Calculated properties

Formula  System  Theory  Remark  Result
S segregant at the Ti-terminated Rh(111)/TiN(111) coincidence interface  area per solute 1.00 nm², supercell with 16:13 surface cells, rotation angle 13.9°, in-plane strains in TiN of -0.4% and -0.4%  RPBE  the same calculation in r2SCAN missed its lab check; an idealized interface, with no sites tried inside the TiN; the conductor would break within itself first  Rice-Wang ΔW_sep per solute, solute retained on the cleaved TiN surface (< 0 embrittling) -3.87 eV
Σ5 (110)/(7-10)[001] asymmetric tilt grain boundary in bcc Ta  -  DFT-PBEsol  the same calculation in r2SCAN missed its lab check; may depend on the cell's size  grain boundary formation energy 1.602 J/m2
InGaZnO₄ (amorphous)  mean spectrum of 8 random O atoms, melt-quench model no. 5, without defects, 1 eV smearing, energy calibration from the experimental ZnO peak position  r²SCAN with half a core hole  not checked against measurements; a learned potential made the glass  X-ray absorption cross-section σ at O K-edge peak 1 of 2 0.98 Mb; cross section at the 2nd of 2 maxima in the O K-edge NEXAFS 1.01 Mb
non-crystalline In–Ga–Zn oxide with [In]:[Ga]:[Zn] = 5:1:3  Zn atom (bonded to 4 O and 1 H; to 4 O without the defect; 1.76 Å from the defect) at interstitial H (charge -1; as H on metal; nearest metals Zn at 1.7 Å, Zn at 1.8 Å, Zn at 1.9 Å, In at 3.3 Å and In at 3.3 Å)  DFT (r2SCAN)  such values missed their lab check; a learned potential made the glass; usually not the lowest form at this charge  zinc-67 quadrupolar coupling C_Q 13.5 MHz; quadrupolar asymmetry 0.81
gas-phase dissociative ionization e⁻ + PtMe(cod) → PtMe⁺ + cod + 2 e⁻  cod: 1,5-cyclooctadiene  B2GP-PLYP-D3(BJ)//ωB97X-D3(BJ)  not checked against measurements; lacks the spin-orbit correction  Eth (thermochemical, 0 K) 11.41 eV
Al–Ge co-doped polar o-phase Hf₀.₅Zr₀.₅O₂ (Pca2_1) with Al on 6.25% and Ge on 3.12% of cation sites, compensated by vacancies on 1.56% of O sites  zero stress, single Zr₁₅Hf₁₄Al₂GeO₆₃ SQS, single domain, axis 1 ∥ long axis, axis 3 ∥ P (fluorite reference)  DFT (r2SCAN)  not checked against measurements  clamped-film piezoelectric coefficient d33,f along c -3.88 pm/V
Al₂O₃/GaN(0001) interface  N atom (bonded to 3 Ga at 1.93 to 1.97 Å and 1 Al at 1.98 Å; 3.5 Å from the defect's centre; 0.8 Å into the GaN from the interface at the N face (000-1) of GaN) at interstitial H (charge +1; 2.3 Å into the GaN from the interface at the N face (000-1) of GaN) in a stack  hybrid DFT (HSE06)  one small model of the interface; the glass has partly ordered  nitrogen partial atomic charge (IAO scheme, ground state) -0.88 e
an O vacancy with added H and F near the interface of amorphous HfO2 on amorphous InGaZn4O7  0.2 Å into the amorphous HfO2 from interface 1  HISS  one site in one model; not checked against measurements  binding energy (positive if bound) relative to a free H atom and a free F atom (charge 0 before and after) 8.89 eV